DFT results

vdW-DF-C09 predicts that K2S in Pnma has a me* of 0.31 m0.

LDA predicts that monoclinic Sn3Si3N8 in Pm has a me* of 0.32 m0.

PBEsol gives monoclinic MgHg3S4 in Pm (remark: doubtful: the gap is so narrow that the bands may be inverted) a me* of 0.04 m0.

LDA predicts that monoclinic MgCd4ZnTe6 in Cm (+1% biaxial strain in (001), no Poisson relaxation) has a me* of 0.06 m0.

AM05 predicts that monoclinic CdZn5O6 in Cm has a me* of 0.13 m0.

PW91 gives rhombohedral Zn2SnSiO6 in R3 (-2.4% equibiaxial strain in (0001)) a me* of 0.28 m0.

r2SCAN predicts that orthorhombic Al2TaNbO8 in Pnc2 (-0.75% equibiaxial strain in (100)) (remark: doubtful) has a me* of 1.36 m0.

LDA gives CdMg2ZnS3Se in Cm (-1.2% biaxial strain in the (001) plane) a me* of 0.17 m0.

GLLB-SC predicts that orthorhombic Ca2OF2 in Cmmm (at a pressure of 4.5 GPa) has a me* of 0.70 m0.

r2SCAN+rVV10 predicts that insoluble anhydrite (calcium sulphate) (+1% equibiaxial strain in (100)) has a me* of 0.51 m0.

PBE predicts that monoclinic MgCu2TiO4 in C2/m (+3% equibiaxial strain in (100)) has a me* of 1.04 m0.

mBJ predicts that Mg2ZrGeO6 in R3 has a me* of 0.91 m0.